Computed values

* In-Ga-Zn oxide (amorphous, 3:1:1 metal atomic ratio), O atom (bonded to 3 In and 1 Zn; 3.22 Å from the defect) at an O vacancy (charge 0; the missing O was bonded to 3 In; nearest metals In at 1.7 Å, In at 1.8 Å, In at 2.2 Å, In at 3.2 Å and Ga at 3.6 Å): r2SCAN (remark: not checked against measurements; a learned potential made the glass; with the core hole its sign may differ) ΔE_B(O 1s, initial state) with respect to the pristine-film O average -0.11 eV, initial-state ΔBE(O 1s) vs. the same atom without the defect 0.22 eV
* low-density amorphous InGaZnO4 (4.75 g/cm³), O atom (bonded to 3 In; 3.43 Å from the defect) at interstitial H (charge -1; as H on metal; nearest metals In at 1.8 Å, Ga at 3.0 Å, Ga at 3.0 Å, In at 3.0 Å and Zn at 3.1 Å): r2SCAN (remark: not checked against measurements; a learned potential made the glass; usually not the lowest form at this charge; without the cell's charged background, about 0.2 eV higher per unit of positive charge; with the core hole its sign may differ) ΔE_B(O 1s, initial state) with respect to the pristine-film O average -0.26 eV, initial-state ΔBE(O 1s) vs. the same atom without the defect -0.05 eV
* In-Ga-Zn oxide (amorphous, 1:2:1 metal atomic ratio), O atom (bonded to 1 In, 1 Ga and 1 Zn; 3.84 Å from the defect) at interstitial H (charge -1; as a hydroxyl; nearest metals Ga at 2.5 Å, Ga at 2.6 Å, Ga at 2.9 Å, Ga at 3.0 Å and Zn at 3.2 Å): r2SCAN (remark: not checked against measurements; a learned potential made the glass; metals trap two of the electrons, and in HSE06 such forms are almost never as stable as charge +1; without the cell's charged background, about 0.2 eV higher per unit of positive charge; with the core hole its sign may differ) ΔE_B(O 1s, initial state) with respect to the pristine-film O average -0.23 eV, initial-state ΔBE(O 1s) vs. the same atom without the defect -0.01 eV
* In-Ga-Zn oxide (amorphous, 2:1:1 metal atomic ratio), O atom (bonded to 1 In, 1 Ga and 1 Zn; 3.31 Å from the defect) at an O vacancy (charge 0; the missing O was bonded to 3 In and 1 Zn; nearest metals Zn at 1.8 Å, In at 1.9 Å, In at 2.1 Å, In at 2.2 Å and In at 3.6 Å): r2SCAN (remark: not checked against measurements; a learned potential made the glass; includes a lasting rearrangement of the glass; with the core hole its sign may differ) ΔE_B(O 1s, initial state) with respect to the pristine-film O average -0.54 eV, initial-state ΔBE(O 1s) vs. the same atom without the defect -0.16 eV
* amorphous In-Zn oxide (In:Zn = 5:1), O atom (bonded to 2 In and 1 Zn; 3.30 Å from the defect) at an O vacancy (charge +2; the missing O was bonded to 4 In and 1 Zn; nearest metals Zn at 2.2 Å, In at 2.5 Å, In at 2.6 Å, In at 2.7 Å and In at 2.8 Å): r2SCAN (remark: not checked against measurements; a learned potential made the glass; without the cell's charged background, about 0.2 eV higher per unit of positive charge; with the core hole its sign may differ) ΔE_B(O 1s, initial state) with respect to the pristine-film O average 0.14 eV, initial-state ΔBE(O 1s) vs. the same atom without the defect 0.22 eV
* amorphous Ga-Zn-O with Ga:Zn = 5:1, O atom (bonded to 2 Ga and 1 Zn; 2.37 Å from the defect) at an O vacancy holding one H (charge -1; as H on metal; the missing O was bonded to 3 Ga; nearest metals Ga at 1.3 Å, Ga at 2.0 Å, Ga at 2.4 Å, Ga at 3.0 Å and Ga at 3.5 Å): r2SCAN (remark: not checked against measurements; a learned potential made the glass; metals trap two of the electrons, and in HSE06 such forms are almost never as stable as charge +1; without the cell's charged background, about 0.2 eV higher per unit of positive charge; with the core hole its sign may differ) ΔE_B(O 1s, initial state) with respect to the pristine-film O average -0.55 eV, initial-state ΔBE(O 1s) vs. the same atom without the defect -0.35 eV
* amorphous Ga-Zn-O with Ga:Zn = 1:2, O atom (bonded to 1 Ga and 2 Zn; 2.85 Å from the defect) at an O vacancy (charge +2; the missing O was bonded to 4 Zn; nearest metals Zn at 2.2 Å, Zn at 2.6 Å, Zn at 3.0 Å, Ga at 3.1 Å and Zn at 3.2 Å): r2SCAN (remark: not checked against measurements; a learned potential made the glass; without the cell's charged background, about 0.2 eV higher per unit of positive charge; with the core hole its sign may differ) ΔE_B(O 1s, initial state) with respect to the pristine-film O average 0.01 eV, initial-state ΔBE(O 1s) vs. the same atom without the defect 0.33 eV
* amorphous In-Ga-Zn oxide (In:Ga:Zn = 3:1:2), O atom (bonded to 1 In, 1 Ga and 2 Zn; 3.65 Å from the defect) at interstitial H (charge -1; as a hydroxyl; nearest metals Ga at 2.3 Å, In at 2.7 Å, In at 2.7 Å, Zn at 3.1 Å and In at 3.2 Å): r2SCAN (remark: not checked against measurements; a learned potential made the glass; metals trap two of the electrons, and in HSE06 such forms are almost never as stable as charge +1; includes a lasting rearrangement of the glass; without the cell's charged background, about 0.2 eV higher per unit of positive charge; with the core hole its sign may differ) ΔE_B(O 1s, initial state) with respect to the pristine-film O average -0.10 eV, initial-state ΔBE(O 1s) vs. the same atom without the defect -0.13 eV
* In-Ga-Zn oxide (amorphous, 4:1:1 metal atomic ratio), O atom (bonded to 1 In, 1 Ga and 1 Zn; 3.72 Å from the defect) at an O vacancy (charge +2; the missing O was bonded to 1 In, 1 Ga and 2 Zn; nearest metals In at 2.3 Å, Zn at 2.4 Å, Zn at 2.5 Å, Ga at 3.1 Å and Zn at 3.2 Å): r2SCAN (remark: not checked against measurements; a learned potential made the glass; includes a lasting rearrangement of the glass; without the cell's charged background, about 0.2 eV higher per unit of positive charge; with the core hole its sign may differ) ΔE_B(O 1s, initial state) with respect to the pristine-film O average -0.06 eV, initial-state ΔBE(O 1s) vs. the same atom without the defect 0.01 eV
* In-Ga-Zn oxide (amorphous, 4:2:3 metal atomic ratio), O atom (of a hydroxyl; neighbours In at 2.30 Å (which has 6 O), In at 2.33 Å (5 O), In at 2.33 Å (5 O); H at 0.971 Å; 0.97 Å from the defect) at interstitial H (charge -1; as a hydroxyl; nearest metals Zn at 2.5 Å, In at 2.7 Å, In at 2.7 Å, In at 2.9 Å and Ga at 3.1 Å): r2SCAN (remark: not checked against measurements; a learned potential made the glass; it may ionize in a larger cell; metals trap two of the electrons, and in HSE06 such forms are almost never as stable as charge +1; without the cell's charged background, about 0.2 eV higher per unit of positive charge; with the core hole its sign may differ) ΔE_B(O 1s, initial state) with respect to the pristine-film O average 0.55 eV, initial-state ΔBE(O 1s) vs. the same atom without the defect 0.80 eV
* amorphous In-Ga-O with In:Ga = 3:1, O atom (bonded to 4 In; 3.80 Å from the defect) at an O vacancy (charge +2; the missing O was bonded to 4 In; nearest metals In at 2.4 Å, In at 2.5 Å, In at 2.6 Å, In at 3.1 Å and In at 3.2 Å): r2SCAN (remark: not checked against measurements; a learned potential made the glass; includes a lasting rearrangement of the glass; without the cell's charged background, about 0.2 eV higher per unit of positive charge; with the core hole its sign may differ) ΔE_B(O 1s, initial state) with respect to the pristine-film O average -0.41 eV, initial-state ΔBE(O 1s) vs. the same atom without the defect 0.06 eV
* In-Ga-Zn oxide (amorphous, 1:1:2 metal atomic ratio), O atom (bonded to 2 In, 1 Ga and 1 Zn; 2.84 Å from the defect) at an O vacancy (charge +2; the missing O was bonded to 1 In, 1 Ga and 2 Zn; nearest metals Zn at 2.4 Å, In at 2.5 Å, Zn at 2.7 Å, Zn at 2.9 Å and Ga at 3.0 Å): r2SCAN (remark: not checked against measurements; a learned potential made the glass; includes a lasting rearrangement of the glass; without the cell's charged background, about 0.2 eV higher per unit of positive charge; with the core hole its sign may differ) ΔE_B(O 1s, initial state) with respect to the pristine-film O average 0.56 eV, initial-state ΔBE(O 1s) vs. the same atom without the defect 0.50 eV
* amorphous In-Zn-O with In:Zn = 1:5, O atom (bonded to 4 Zn; 3.47 Å from the defect) at interstitial H (charge +1; as a hydroxyl; nearest metals Zn at 2.4 Å, Zn at 2.5 Å, Zn at 2.6 Å, Zn at 2.6 Å and Zn at 2.7 Å): r2SCAN (remark: not checked against measurements; a learned potential made the glass; includes a lasting rearrangement of the glass; without the cell's charged background, about 0.2 eV higher per unit of positive charge; with the core hole its sign may differ) ΔE_B(O 1s, initial state) with respect to the pristine-film O average -0.01 eV, initial-state ΔBE(O 1s) vs. the same atom without the defect 0.34 eV
* In-Ga-Zn oxide (amorphous, 1:3:6 metal atomic ratio), O atom (bonded to 3 Ga and 1 Zn; 2.90 Å from the defect) at an O vacancy (charge +2; the missing O was bonded to 1 Ga and 3 Zn; nearest metals Zn at 1.9 Å, Zn at 2.4 Å, Ga at 2.8 Å, Zn at 3.0 Å and Zn at 3.1 Å): r2SCAN (remark: not checked against measurements; a learned potential made the glass; without the cell's charged background, about 0.2 eV higher per unit of positive charge; with the core hole its sign may differ) ΔE_B(O 1s, initial state) with respect to the pristine-film O average 0.60 eV, initial-state ΔBE(O 1s) vs. the same atom without the defect -0.18 eV
* In-Ga-Zn oxide (amorphous, 5:1:3 metal atomic ratio), O atom (bonded to 3 In; to 3 In and 1 Ga without the defect; 3.08 Å from the defect) at an O vacancy (charge +2; the missing O was bonded to 3 In and 1 Zn; nearest metals In at 2.3 Å, In at 2.7 Å, Zn at 2.7 Å, In at 2.8 Å and In at 3.4 Å): r2SCAN (remark: not checked against measurements; a learned potential made the glass; includes a lasting rearrangement of the glass; without the cell's charged background, about 0.2 eV higher per unit of positive charge; with the core hole its sign may differ) ΔE_B(O 1s, initial state) with respect to the pristine-film O average -0.26 eV, initial-state ΔBE(O 1s) vs. the same atom without the defect -0.23 eV
* amorphous In-Ga oxide (In:Ga = 1:1), O atom (bonded to 2 In and 1 Ga; 3.82 Å from the defect) at interstitial H (charge -1; as a hydroxyl; nearest metals Ga at 2.5 Å, Ga at 2.5 Å, Ga at 2.5 Å, In at 2.5 Å and Ga at 3.1 Å): r2SCAN (remark: not checked against measurements; a learned potential made the glass; metals trap two of the electrons, and in HSE06 such forms are almost never as stable as charge +1; includes a lasting rearrangement of the glass; without the cell's charged background, about 0.2 eV higher per unit of positive charge; with the core hole its sign may differ) ΔE_B(O 1s, initial state) with respect to the pristine-film O average -0.63 eV, initial-state ΔBE(O 1s) vs. the same atom without the defect -0.08 eV
* amorphous In-Zn oxide (In:Zn = 1:3), O atom (bonded to 2 In and 1 Zn; to 2 In and 2 Zn without the defect; 2.30 Å from the defect) at an O vacancy holding two H (charge +2; as one H on metal and a hydroxyl; the missing O was bonded to 3 In and 1 Zn; nearest metals Zn at 2.1 Å, In at 2.1 Å, In at 2.2 Å, In at 2.7 Å and Zn at 2.8 Å): r2SCAN (remark: not checked against measurements; a learned potential made the glass; without the cell's charged background, about 0.2 eV higher per unit of positive charge; with the core hole its sign may differ) ΔE_B(O 1s, initial state) with respect to the pristine-film O average 0.23 eV, initial-state ΔBE(O 1s) vs. the same atom without the defect 0.06 eV